First-principles data

## an O vacancy near the interface of La-doped HfO2/SiO2 on Si(001), 0.2 Å into the amorphous HfO2 from interface 2, the first interface of SiO2 with HfO2, total charge 0, reaction: the O vacancy + H2 → 2 H on its cations
HISS results
remark: one path at one site in one model; the bonds that change differ from those named; not checked against measurements
energy of the initial state relative to the neutral site alone and H2 in the gas: 0.63 eV
energy of the transition state relative to the neutral site alone and H2 in the gas: 0.96 eV
energy of the final state relative to the neutral site alone and H2 in the gas: 0.19 eV

## regular In-O bond near the interface of amorphous Al$_{2}$O$_{3}$ on cubic bixbyite (Ia3̄) In$_{2}$O$_{3}$(001), 0.3 Å into the amorphous Al2O3 from interface 1, total charge 0, reaction: In-O + H2 → In-H + H-O
HSE06 results
remark: one path at one site in one model; the bonds that change differ from those named; not checked against measurements
energy of the initial state relative to the neutral site alone and H2 in the gas: 1.20 eV
energy of the transition state relative to the neutral site alone and H2 in the gas: 1.42 eV

## regular hafnium-oxygen bond near the interface of amorphous HfO$_{2}$ on amorphous SiO$_{2}$, 2.1 Å into the amorphous HfO2 from interface 1, total charge 0, reaction: Hf-O + H2 → Hf-H + H-O
HSE06 results
remark: one path at one site in one model; not checked against measurements
energy of the initial state relative to the neutral site alone and H2 in the gas: 0.42 eV
energy of the transition state relative to the neutral site alone and H2 in the gas: 2.29 eV
energy of the final state relative to the neutral site alone and H2 in the gas: 1.99 eV

## regular hafnium-oxygen bond near the interface of amorphous HfO$_{2}$ on amorphous In$_{2}$O$_{3}$, 2.0 Å into the amorphous HfO2 from interface 1, total charge 0, reaction: Hf-O + H2 → Hf-H + H-O
r²SCAN+rVV10 results
remark: one path at one site in one model; an end point may not be fully relaxed; not checked against measurements
energy of the initial state relative to the neutral site alone and H2 in the gas: 0.36 eV
energy of the transition state relative to the neutral site alone and H2 in the gas: 1.74 eV

## normal As–As bond in the vicinity of the GaAs(001)/Al$_{2}$O$_{3}$ interface (GaAs with As termination), 1.0 Å into the GaAs from interface 1, the upper As-terminated (001) face of GaAs against Al2O3, total charge 0, reaction: As-As + H2 → As-H + H-As
RPBE results
remark: one path at one site in one model; not checked against measurements
energy of the initial state relative to the neutral site alone and H2 in the gas: 0.45 eV
energy of the transition state relative to the neutral site alone and H2 in the gas: 1.78 eV
energy of the final state relative to the neutral site alone and H2 in the gas: 0.99 eV

## oxygen vacancy near the a-SiO$_{2}$/a-InGaZnO$_{4}$ interface (model 2), 1.8 Å into the amorphous SiO2 from interface 1, total charge 0, reaction: Si-Si + H2 → Si-H + H-Si
r²SCAN+rVV10 results
remark: one path at one site in one model; not checked against measurements
energy of the initial state relative to the neutral site alone and H2 in the gas: -0.01 eV
energy of the transition state relative to the neutral site alone and H2 in the gas: 1.54 eV
energy of the final state relative to the neutral site alone and H2 in the gas: -1.85 eV

## O-vacancy defect near the interface of an amorphous Al$_{2}$O$_{3}$ film on amorphous InGaZn$_{4}$O$_{7}$, 1.4 Å into the amorphous InGaZn4O7 from interface 2, total charge 0, reaction: the O vacancy + H2 → 2 H on its cations
RPBE results
remark: one path at one site in one model; the reactants have a lower arrangement; not checked against measurements
energy of the initial state relative to the neutral site alone and H2 in the gas: 1.41 eV

## a regular Hf-O bond near the interface of amorphous HfO2 on amorphous InGaZn4O7, 1.7 Å into the amorphous HfO2 from interface 2, total charge 0, reaction: Hf-O + H2 → Hf-H + H-O
RPBE results
remark: one path at one site in one model; not checked against measurements
energy of the initial state relative to the neutral site alone and H2 in the gas: 2.53 eV
energy of the transition state relative to the neutral site alone and H2 in the gas: 2.82 eV
energy of the final state relative to the neutral site alone and H2 in the gas: 2.26 eV

## V_O near the SiO$_{2}$/Si$_{0.5}$Ge$_{0.5}$(001) interface, Si$_{0.5}$Ge$_{0.5}$ strained to Si, 0.9 Å into the Si0.5Ge0.5 from interface 1, total charge 0, reaction: Si-Si + H2 → Si-H + H-Si
r²SCAN results
remark: one path at one site in one model; the reactants have a lower arrangement; not checked against measurements
energy of the initial state relative to the neutral site alone and H2 in the gas: 0.18 eV

## O vacancy in the near-interface region of SiO$_{2}$ on polar-face 4H-SiC, 3.1 Å into the amorphous SiO2 from interface 1, the Si face, (0001), of 4H-SiC against SiO2, total charge 0, reaction: Si-Si + H2 → Si-H + H-Si
r²SCAN results
remark: one path at one site in one model; not checked against measurements
energy of the initial state relative to the neutral site alone and H2 in the gas: 0.64 eV
energy of the transition state relative to the neutral site alone and H2 in the gas: 2.28 eV
energy of the final state relative to the neutral site alone and H2 in the gas: -0.21 eV

## an O vacancy near the interface of amorphous Al2O3 on amorphous In3GaZn2O8, 5.1 Å into the amorphous Al2O3 from interface 2, total charge 0, reaction: the O vacancy + H2 → 2 H on its cations
r²SCAN results
remark: one path at one site in one model; not checked against measurements
energy of the initial state relative to the neutral site alone and H2 in the gas: 0.74 eV
energy of the transition state relative to the neutral site alone and H2 in the gas: 1.65 eV
energy of the final state relative to the neutral site alone and H2 in the gas: 0.05 eV

## O vacancy near the interface of nitrided SiO2 on Si(001), 1.2 Å into the amorphous SiO2 from interface 1, total charge 0, reaction: Si-Si + H2 → Si-H + H-Si
HISS results
remark: one path at one site in one model; not checked against measurements
energy of the initial state relative to the neutral site alone and H2 in the gas: 0.05 eV
energy of the transition state relative to the neutral site alone and H2 in the gas: 2.50 eV
energy of the final state relative to the neutral site alone and H2 in the gas: 0.08 eV

## O vacancy near the interface of orthorhombic Hf$_{0.5}$Zr$_{0.5}$O$_{2}$(100) on amorphous SiO$_{2}$, 1.8 Å into the amorphous SiO2 from interface 1, total charge 0, reaction: Si-Si + H2 → Si-H + H-Si
r²SCAN+rVV10 results
remark: one path at one site in one model; not checked against measurements
energy of the initial state relative to the neutral site alone and H2 in the gas: 0.03 eV
energy of the transition state relative to the neutral site alone and H2 in the gas: 2.38 eV

## an O vacancy near the interface of amorphous HfO2 on amorphous InGa3Zn2O8, 0.7 Å into the amorphous InGa3Zn2O8 from interface 1, total charge 0, reaction: the O vacancy + H2 → 2 H on its cations
HISS results
remark: one path at one site in one model; an end point may not be fully relaxed; may include a change elsewhere in the stack; not checked against measurements
energy of the initial state relative to the neutral site alone and H2 in the gas: 0.30 eV
energy of the transition state relative to the neutral site alone and H2 in the gas: 1.86 eV

## an O vacancy near the interface of amorphous HfO2 on amorphous In3GaZn2O8, 0.5 Å into the amorphous In3GaZn2O8 from interface 1, total charge 0, reaction: the O vacancy + H2 → 2 H on its cations
HISS results
remark: one path at one site in one model; not checked against measurements
energy of the initial state relative to the neutral site alone and H2 in the gas: 0.40 eV
energy of the transition state relative to the neutral site alone and H2 in the gas: 1.46 eV
energy of the final state relative to the neutral site alone and H2 in the gas: 0.24 eV

## O-vacancy defect near the interface of an amorphous Al$_{2}$O$_{3}$ film on amorphous InGa$_{3}$Zn$_{2}$O$_{8}$, 0.7 Å into the amorphous Al2O3 from interface 1, total charge 0, reaction: the O vacancy + H2 → 2 H on its cations
r²SCAN results
remark: one path at one site in one model; the reactants have a lower arrangement; not checked against measurements
energy of the initial state relative to the neutral site alone and H2 in the gas: 1.00 eV

## regular B-N bond near the interface of h-BN on monolayer MoS2, 1.8 Å into the h-BN from interface 1, total charge 0, reaction: among the atoms of B-N + H2, a step that breaks H-H and forms B-H and N-H
r²SCAN+rVV10 results
remark: one path at one site in one model; an end point may not be fully relaxed; may include a change elsewhere in the stack; not checked against measurements
energy of the initial state relative to the neutral site alone and H2 in the gas: 0.86 eV
energy of the final state relative to the neutral site alone and H2 in the gas: 2.11 eV

## regular gallium-oxygen bond near the interface of amorphous Al$_{2}$O$_{3}$ on amorphous InGaZnO$_{4}$, 1.1 Å into the amorphous InGaZnO4 from interface 2, total charge 0, reaction: Ga-O + H2 → Ga-H + H-O
r²SCAN results
remark: one path at one site in one model; may include a change elsewhere in the stack; the bonds that change differ from those named; not checked against measurements
energy of the initial state relative to the neutral site alone and H2 in the gas: 1.31 eV
energy of the transition state relative to the neutral site alone and H2 in the gas: 1.92 eV
energy of the final state relative to the neutral site alone and H2 in the gas: 1.80 eV

## regular hafnium-oxygen bond near the interface of amorphous HfO$_{2}$ on amorphous Al$_{2}$O$_{3}$, 1.3 Å into the amorphous HfO2 from interface 1, total charge 0, reaction: Hf-O + H2 → Hf-H + H-O
HSE06 results
remark: one path at one site in one model; the bonds that change differ from those named; not checked against measurements
energy of the initial state relative to the neutral site alone and H2 in the gas: 1.32 eV
energy of the transition state relative to the neutral site alone and H2 in the gas: 1.45 eV
energy of the final state relative to the neutral site alone and H2 in the gas: 0.57 eV